DFT results

DFT (PBEsol) gives an isolated Co adatom on Ru(0001) with 25% Mg in the top layer (remark: not checked against measurements; the added element's arrangement is assumed) a hopping diffusion barrier in the easiest direction of 1.425 eV and a barrier for exchange with a surface atom of 1.748 eV.
optB88-vdW//rev-vdW-DF2 gives dissociation of adsorbed SiH<sub>3</sub>N(CH<sub>3</sub>)<sub>2</sub> into SiH<sub>2</sub>N(CH<sub>3</sub>)<sub>2</sub>* and H* on the Ru/Si-terminated (110) surface of CsCl-type RuSi at a F precoverage of 12.3 nm⁻² (0.97 nm² cell) (remark: the same calculation in rev-vdW-DF2 missed its lab check on clean surfaces' barriers; the layer has a lower arrangement that the search missed; the surface itself rearranges; counts from the reactant's rearranged layer; may include a further rebuilding of the surface) an energy of the transition state less that on the clean surface, both relative to the gas of 0.92 eV.
DFT (PBEsol) predicts that the band of the La-O stretch of O bonded to Hf and three La (mixed with the La-O stretch of OH bonded to three La; the lower in wavenumber of 2 such; one mode per cell) at the reacting site after the step O-H* + O-HfCl3* → (O)2HfCl2* + HCl (earlier: HfCl4 binds at O-H and loses Cl as HCl) on hydroxylated hexagonal La2O3(0001), with 10.0 OH per nm² (1.2 nm² cell) (remark: not checked against measurements; one of several forms of this termination; the product may have lower forms; less sure, as it couples to atoms that were held; rough, from few k-points) has an infrared intensity (per cell, summed over both in-plane directions) of 56 km/mol.
ωB97M-V/SMD//B3LYP-D4 predicts that the reaction Si(OH)F<sub>2</sub>-OH + H2O (Si–O cleavage, aq) (3 further explicit waters, in pure water, associative path) (remark: this method missed its lab check; the vibrations don't confirm a saddle) has a Gibbs energy of the first transition state relative to the separated reactants (Si-O forms, 25 °C) of 25.2 kJ/mol and a Gibbs energy of the fourth transition state relative to the separated reactants (Si-O breaks, 25 °C) of 24.6 kJ/mol.
r2SCAN+rVV10 on rev-vdW-DF2 geometries predicts that an ordered monolayer of the carboxylic acid C9H18O2 (R-COOH → RCOO* + ½ H2, R = octyl) on bare Ti(0001) substrate (3.85 molecules per nm², 2 per cell) (remark: not checked against measurements; r2SCAN+rVV10's magnetism here may be an artefact; a carboxylate has bent over, and binds through its carbon too; without spin, though the layer may be magnetic) has a reaction energy per molecule (from the uncoated surface and the gas, negative if favourable) of -5.98 eV.
transition-state theory on HSE06//r2SCAN+rVV10 with r2SCAN+rVV10's prefactor predicts that a single gallium adatom on a bare MgO(100) surface (remark: the same calculation in r2SCAN+rVV10 missed its lab check on barriers) has a rate per path of hopping in the easiest direction (25 °C) of 1.9e+10 s⁻¹ and a rate per path of hopping in the easiest direction (100 °C) of 4.5e+10 s⁻¹.
harmonic transition-state theory on RPBE//rev-vdW-DF2 predicts that the reaction Ni(iPr-amd)2* → Ni(iPr-amd)* + iPr-amd* on Al/Ni-terminated NiAl(110) precovered with 8.5 H per nm² (1.64 nm² cell, iPr-amd: N,N'-diisopropylacetamidinate) (remark: the barrier may be far too high, as the path may not begin at the reactant's lowest pose; the surface itself rearranges; DFT didn't follow the whole path; may be too fast, as any rise to the separated fragments isn't counted; the reactant is unbound in this method, so this means little) has a log10 of the forward rate constant in s⁻¹ (200 °C) of 9.4, a log10 of the forward rate constant in s⁻¹ (300 °C) of 10.0 and a log10 of the forward rate constant in s⁻¹ (400 °C) of 10.3.
r2SCAN+rVV10 on rescaled rev-vdW-DF2 geometries predicts that a single Zn_N substitution 2.1 Å below the (100) surface of TiN (remark: the same calculation in rev-vdW-DF2 missed its lab check on pure metals) has a substitution energy (Zn taken from solid Zn, N returned to gaseous NH3 minus 3/2 H2) of 6.53 eV and a segregation energy (from the like site 4.3 Å deep, negative if this site is favored) of -0.19 eV.
DFT (PBEsol) gives the band of the Si-H stretch of SiH3 bonded to Si (the lower in wavenumber of 2 such; one mode per cell) at the reacting site after the step Si2H6(g) → Si2H5* + H* (at the two atoms of one dimer (bare Si and bare Si)) on clean Si0.5Ge0.5(001)-2×1 (2.5 nm² cell) (remark: the product may have lower forms) a harmonic wavenumber of 2051 cm-1.
LDA on r2SCAN+rVV10 geometries predicts that a free-standing (010) slab of polar orthorhombic (Pca21) ZrO<sub>2</sub> with 6 cation layers (polar axis c, 2×1 cell, bare, doped with 1 La for Zr and 1 interstitial H per 54 Å² cell, dopants in the outermost cation layer) (remark: the same calculation in r2SCAN+rVV10 missed its lab check; the doped film is only metastable with the dopants in the middle) has a segregation energy from the film's middle (negative if favorable) of -1.503 eV per La.
rev-vdW-DF2 predicts that the Al-terminated Al<sub>3</sub>Ta(110) surface with one Al atom at 4.0 Å depth replaced by Pd (remark: this method missed its lab check on pure metals) has a substitution energy (Pd taken from solid Pd, Al returned to solid Al) of 0.37 eV.
harmonic transition-state theory on optB88-vdW//rev-vdW-DF2 predicts that I loss from MoI<sub>4</sub>* to form MoI<sub>3</sub>* and I* on the Si-terminated (112) facet of tetragonal-phase MoSi<sub>2</sub> already carrying 16.9 Si adatoms per nm² (1.24 nm² cell) (remark: the same calculation in rev-vdW-DF2 missed its lab check on clean surfaces' barriers; the surface itself rearranges; the layer rearranges into a lower form than its reference; the layer has a lower arrangement that the search missed; counts from the reactant's rearranged layer; may be too fast, as any rise to the separated fragments isn't counted) has a log10 of the forward rate constant in s⁻¹ (200 °C) of 10.3, a log10 of the forward rate constant in s⁻¹ (300 °C) of 10.7 and a log10 of the forward rate constant in s⁻¹ (400 °C) of 11.0.
PBEsol ΔSCF on r2SCAN+rVV10 geometries predicts that a C atom (bonded to 3 H and C) of intact adsorbed HNEtMe on adsorbate-free Rh(111) (coverage 1.01 per nm²) (remark: not checked against measurements) has a core-level C 1s binding-energy shift (relative to C bonded to 3 H and C in gaseous HNEtMe, after adding the adsorbate-free surface's work function) of -0.83 eV.
r2SCAN ΔSCF on r2SCAN+rVV10 geometries gives a C atom (in C5H9N2, which has no bond to the surface; bonded to H, C and N; one of 2 alike) of reacted 1,3-dimethylimidazol-2-ylidene (turned into C5H9N2 (with H from the slab, with no bond to the surface)) on OSiMe3- and OH-terminated amorphous SiO<sub>2</sub> (2.1 and 2.1 per nm², respectively) (coverage 0.69 per nm²) (remark: not checked against measurements; one small patch, and a learned potential made the glass; the surface is metastable, as it has a lower form; other products may be lower) a core-level C 1s binding-energy shift (relative to C bonded to H, C and N in gaseous IMe) of 0.91 eV, an initial-state part of the C 1s shift (relative to C bonded to H, C and N in gaseous IMe) of 1.66 eV and a final-state (screening) part of the C 1s shift (relative to C bonded to H, C and N in gaseous IMe) of -0.75 eV.
HSE06//r2SCAN+rVV10 predicts that the reaction O(surface) + 2 HBr(g) → 2 Br(surface) + H2O(g) on initially clean rutile GeO<sub>2</sub>(110) with 1.9 O atoms per nm² each replaced by 2 Br atoms (1.07 nm² cell) (remark: not checked against measurements; sensitive to the slab's thickness) has a mean reaction energy (from zero up to this coverage) of -0.90 eV and a mean reaction energy (from 0.9 per nm² up to this coverage) of -0.86 eV.
rev-vdW-DF2 predicts that the band of the Al-N stretch of NH2 bonded to Al and Mo (mixed with the wag of NH2 bonded to Al; 2 modes per cell) at the reacting site after the step N-H* + MoO2Cl2 → N-MoO2Cl* + HCl on NH<sub>2</sub>/H-terminated AlN(10-10) (one NH<sub>2</sub> on each surface Al, one H on each surface N) (0.9 nm² cell) (remark: the product may have lower forms) has a mean length of the stretching bonds of 1.915 Å.
LAK on r2SCAN geometries gives an O atom (bonded to 2 In and 2 Ga; 3.96 Å from the defect) at an O vacancy holding two H (charge 0; as two H on metals; the missing O was bonded to 3 In and 1 Zn; nearest metals In at 2.2 Å, Zn at 2.2 Å, In at 2.3 Å, In at 2.5 Å and Ga at 3.2 Å) in amorphous In-Ga-Zn oxide (In:Ga:Zn = 4:1:1) (remark: such values missed their lab check; a learned potential made the glass; the sign means little, as η is near 1) a quadrupole coupling C_Q of ¹⁷O of -3.46 MHz.
RPBE//rev-vdW-DF2 gives the Ir(CH<sub>3</sub>C(O)CHC(CH<sub>2</sub>)O) adspecies on (100)-oriented Ir (remark: the same calculation in rev-vdW-DF2 missed its lab check) a formation energy (against Ir(s), CH4(g), H2O(g) and H2(g)) of 6.89 eV.
DFT (PBEsol) predicts that an Si-site Ti substitution at the coincidence interface joining tetragonal WSi<sub>2</sub>(110) to Si-terminated 3C-SiC(111) (one solute atom per 0.71 nm², matched at 4:9 surface cells, rotated by 0.2°, SiC strained by -1.7% and -2.5%) (remark: not checked against measurements; an idealized interface, with no sites tried inside the SiC) has a segregation energy from a substitutional site in bulk WSi2 (negative if bound) (most stable site) of -1.91 eV.
HSE06 ΔSCF on r2SCAN+rVV10 geometries predicts that a surface Si atom (bonded to 3 Si, and to C of the adsorbate; 2.0 Å below the adsorbate-free surface's top heavy atom) beside reacted AlMe2(OiPr) (split into C4H10AlClO (with Cl from the slab, with no bond to the surface) and CH3 (on Si)) on Cl-capped Si(111) with Cl bonded 1:1 to the top-layer Si atoms (coverage 0.87 per nm²) (remark: its lab check passed, but had no case like this; other products may be lower) has a core-level Si 2p3/2 binding energy (from the vacuum level of the adsorbate-free surface, calibrated to one measured line) of 105.24 eV and a core-level Si 2p3/2 binding-energy shift (relative to the substrate's own line) of 0.01 eV.
r2SCAN+rVV10 predicts that an In adatom on monolayer 1H-MoS<sub>2</sub> (free-standing, one S vacancy in the upper face) under 2% biaxial tension (where it lands from above, in a periodic sheet of 80 atoms) has a highest filled level relative to the vacuum (on the atom's side) of -5.46 eV and a lowest empty level relative to the vacuum (on the atom's side) of -4.87 eV.
RPBE//rev-vdW-DF2 gives the reaction Al(Me-amd)(CH3)2* → Al(CH3)2* + Me-amd* on Al/Cu-terminated η2-CuAl(001) (axes b < c < a) (Me-amd: N,N'-dimethylacetamidinate) (remark: no saddle was found on the path) an energy of the proposed path's top above the adsorbed reactant of 0.04 eV and an energy of the proposed path's top relative to the gas-phase reactant of -0.05 eV.
r2SCAN on HSE06 geometries gives C on O's site next to Sc on Hf's site in monoclinic HfO2 (P21/c) (charge 0, spin 1/2, on the O site with 3 Hf at a mean 2.08 Å, about C1 symmetry, nucleus: Sc with 6 O at 2.11 to 2.22 Å and 1 C at 2.29 Å, part of the defect, 2.29 Å from the atom with the most spin) a net spin on the atom (in its Voronoi cell) of 0.010 electrons.
HSE06 on r2SCAN+rVV10 geometries gives a free-standing (001) slab of polar orthorhombic (Pca21) ZrO<sub>2</sub> with 6 cation layers (polar axis c, with 2 × (O added as a peroxide) on each face per 27 Å² cell, faces named by its polarization as cut) (remark: not checked against measurements; the film left that phase as it relaxed, and what it became depends on the search; rough, as the bare film leaves this phase) an energy change from the bare film (per O added as a peroxide, taking up O2, negative if favorable) of 0.416 eV.